| Formula | Symmetry | Method | Remark | Computed Eg [eV] |
|---|---|---|---|---|
| orthorhombic WVN2 | #38 | PBEsol | - | 0.00 |
| tetragonal TaSbSe5 | #107 | LDA | - | 0.00 |
| trigonal Hf2S3Se | #156 | PBE | - | 0.59 |
| beta-MoSi2 | P6222 | optB88-vdW | doubtful: the gap is so narrow that the bands may be crossed or inverted | 0.02 |